Simulation summary

With r2SCAN, we obtain for an In atom (neighbours O at 2.02, 2.11, 2.16, 2.20 and 2.26 Å; nearest metal Zn at 3.03 Å; 5.02 Å from the defect) at an O vacancy (charge +1; the missing O was bonded to 2 In and 2 Zn; nearest metals Zn at 1.9 Å, In at 2.2 Å, In at 2.3 Å, Zn at 2.5 Å and Zn at 3.2 Å) in a-InGaZnO₄ model prepared by cooling at 270 K/ps (remark: not checked against measurements; a learned potential made the glass; this method's Ga and In couplings were 30 to 70% too small in two measured radicals; the isotropic part lacks core polarization; this form is never the stable one in HSE06) a ¹¹⁵In hyperfine tensor average (A_xx + A_yy + A_zz)/3 of 115 MHz, a ¹¹⁵In hyperfine coupling tensor principal component (smallest in magnitude) of 112 MHz, a principal value of A(¹¹⁵In) with the second-largest magnitude of 112 MHz and an A_max(¹¹⁵In) (hyperfine principal value of largest magnitude) of 120 MHz.